Simulation summary

Task: estimate the rev-vdW-DF2//r2SCAN+rVV10 result for the ligand transfer Cl* + Zn(CH3)2 → CH3* + ZnCl(CH3), which hands CH3 to a top Hf atom (originally bonded to 4 O and 3 Cl) on Cl-terminated m-HfO₂(1̄11) (9.2 Cl nm⁻²) (1.31 nm² surface cell) (remark: not checked against measurements; a far lower form of the product probably exists; includes the strain of a crowded layer).
Answer: energy of the adsorbed products relative to the separated reactants, before desorption 0.62 eV